With r2SCAN, we obtain for a substitutional gold impurity at the copper site in orthorhombic MgPdCuO4 [Imma] (site fraction 1/4) a substitution energy of 2.70 eV.
Calculations on Ga substituting for Sb in NbSiSb [P4/nmm] (1 in 8) with MS-B86bl (remark: doubtful: it includes the strain energy of another functional's geometry) yield a substitution energy of 0.16 eV.
Calculations on Ag substituting for Rh in Ca2RhNiGe2 [P-4m2] (1 in 4) with r2SCAN+rVV10 (remark: doubtful: it includes the strain energy of another functional's geometry) yield a substitution energy of 1.28 eV.
With r2SCAN+D4, we obtain for As substituting for Se (3-fold site) in RbTlCdSe2 [C2/m] (1 in 12) (remark: doubtful: it includes the strain energy of another functional's geometry) a substitution energy of 2.09 eV.
With PBEsol, we obtain for Cr substituting for Al in ZnAl2O4 spinel [Fd-3m] (1 in 8) a substitution energy of 2.87 eV.
With MACE-MPA-0 (machine-learned potential), we obtain for a substitutional tellurium impurity at the phosphorus site (site 1 of 2) in trigonal In2NP [P3m1] (site fraction 1/8) a substitution energy of 0.33 eV.
Calculations on a substitutional scandium impurity at the tungsten site in orthorhombic WAlO4 [Cmmm] (site fraction 1/4) with PBEsol yield a substitution energy of -3.13 eV.
Calculations on P substituting for Te (site 1 of 3) in Ta2Mo2Se5Te3 [P3m1] (1 in 9) with rVV10 yield a substitution energy of 0.23 eV.